We ran rev-vdW-DF2 on surface-bound Ti(CH3C(CH2)CH3)F3 on Al3Ti(110) with aluminum termination and found that its largest Ti-F bond length inside the adsorbate is 2.05 Å.